First-principles data

Tellurium replacing silicon at the Shockley partial of 30° character in Si (silicon) (Fd-3m, cubic) (Burgers vector 1/6⟨112⟩, line along ⟨110⟩, glide plane (111), core structure: glide set, with its core atoms paired along the line, one defect per 15.4 Å of line) was studied in HSE06 on r²SCAN geometries (remark: the same calculation in r2SCAN missed its lab check), where its binding energy to the dislocation (positive if they attract, Fermi level 0.16 eV above the valence band) equals 0.27 eV and its binding energy to the dislocation (positive if they attract, Fermi level 1.11 eV above the valence band) equals 1.01 eV.